Simulation summary

With DFT (r2SCAN), we obtain for Ag7NbS6O24 (R-3, rhombohedral) a hole effective mass in the ab plane of 8.0 m0 and a hole effective mass along c of 8.3 m0.

Calculations on TaNb2Mo5 (I4/mmm) with DFT (r2SCAN) yield a size of the Nb NMR quadrupolar coupling CQ of 5.35 MHz and a frequency of the uppermost Nb NQR line of 0.891 MHz.

Calculations on CuZn2IrO6 (P21/c) with DFT (r2SCAN) yield a B/G ratio of 2.48, a longitudinal speed of sound of 5.53 km/s, a speed of sound (transverse waves) of 2.83 km/s, an average acoustic velocity of 3.17 km/s, a Debye temperature TD of 432 K and a minimum phonon thermal conductivity of 1.3 W/m-K.

Calculations on Ga5As3S3 (Pmm2, orthorhombic) with DFT (r2SCAN) yield an occupied As 4p band center relative to the valence band maximum of -3.07 eV, an electron occupation of the 3p subshell per sulfur atom of 4.6 and an occupied S 3p band center relative to the valence band maximum of -3.00 eV.